- Mo13 Nb3 (space group #38), Re(Mo) (site 6 of 7), 1/26 substitution: r2SCAN+rVV10 ΔE_sub -0.12 eV